DFT results

wurtzite GaN (P63mc), Li on Ga's site next to Mn on Ga's site, charge +1, spin 1/2, about Cs symmetry, nucleus: Mn with 4 N at 1.72 to 1.83 Å, part of the defect and with the most spin
functional: PBEsol on HSE06 geometries
remark: not checked against measurements; the ground state is unsure; may not be the lowest state of this charge; may be spin-contaminated
e²Qq/h (⁵⁵Mn): 13.1 MHz